Calculations on Mg6S5Se [C2/m, No. 12] with PBEsol (remark: without LO-TO splitting) yield a highest phonon wavenumber at q = 0 (without LO–TO splitting) of 357 1/cm.

Calculations on Ti6AgAu [Pm-3, No. 200] with WC yield a computed E_gap of 0.00 eV.